Computed values

NiCo₂Si₆ [P3̄m1, No. 164], at 2 GPa by GGA-PBEsol -> lattice parameter along the a axis 3.745 angstrom, lattice parameter c 9.231 angstrom, crystallographic density D_x 5.111 g/cm^3, average nearest-neighbor distance ⟨d_NN⟩ 2.277 angstrom, smallest first-neighbour distance of cobalt 2.258 angstrom, longest center-to-vertex distance in the Co coordination polyhedron 2.305 angstrom
Sc₃Ga₅BAl₃N₁₂ [P31m, No. 157] by r²SCAN -> lattice parameter along the a axis 5.518 angstrom, lattice parameter c 10.31 angstrom, crystallographic density D_x 4.540 g/cm^3, average nearest-neighbor distance ⟨d_NN⟩ 1.874 angstrom, smallest first-neighbour distance of gallium 1.909 angstrom, longest center-to-vertex distance in the Ga coordination polyhedron 2.048 angstrom
ordered In₀.₈Al₀.₂P [Cm, No. 8], under uniaxial strain of -2.25% in the [010] direction by GGA-PBEsol -> lattice parameter along the a axis 13.61 angstrom, unit-cell parameter b 4.006 angstrom, lattice parameter c 10.07 angstrom, crystallographic density D_x 4.428 g/cm^3, average nearest-neighbor distance ⟨d_NN⟩ 2.464 angstrom, smallest first-neighbour distance of phosphorus 2.369 angstrom
Cd₂MgTe₃ [Immm, No. 71] by GGA-PBEsol -> lattice parameter along the a axis 4.215 angstrom, unit-cell parameter b 5.976 angstrom, lattice parameter c 12.73 angstrom, crystallographic density D_x 6.542 g/cm^3, average nearest-neighbor distance ⟨d_NN⟩ 2.975 angstrom
Cd3FeC4O12 [P-1] by PBE+U -> lattice parameter along the a axis 4.927 angstrom, unit-cell parameter b 4.944 angstrom, lattice parameter c 11.28 angstrom
Cu₃Co₂ [R3̄m, No. 166] by GGA-PBEsol -> lattice parameter along the a axis 2.485 angstrom, lattice parameter c 30.71 angstrom, crystallographic density D_x 9.360 g/cm^3, average nearest-neighbor distance ⟨d_NN⟩ 2.443 angstrom
Ta2CS [R-3m], -2.4% biaxial strain in the (10-10) plane by GGA-PBEsol -> lattice parameter along the a axis 3.264 angstrom, lattice parameter c 17.43 angstrom, crystallographic density D_x 12.88 g/cm^3, average nearest-neighbor distance ⟨d_NN⟩ 2.258 angstrom, smallest first-neighbour distance of carbon 2.145 angstrom, longest center-to-vertex distance in the C coordination polyhedron 2.179 angstrom
cementite (Fe₃C) [Pnma, No. 62], under uniaxial strain of -2% in the [001] direction by GGA-PBE -> lattice parameter along the a axis 5.077 angstrom, unit-cell parameter b 6.797 angstrom, lattice parameter c 4.412 angstrom, crystallographic density D_x 7.832 g/cm^3, average nearest-neighbor distance ⟨d_NN⟩ 1.977 angstrom, smallest first-neighbour distance of carbon 1.963 angstrom [observed: Fe3C (oP16, Pnma): a = 5.09 Å (on the paper's own axes); unstrained Fe3C (orthorhombic, Pnma): density 7.67 g/cm³]